DFT results

According to linear response in LDA, Tb2SeS (I4_1/amd) has a maximum Stoner factor of 0.28.

At the linear response in LDA level, SnCuZr (Pnma) shows a maximum Stoner factor of 0.38.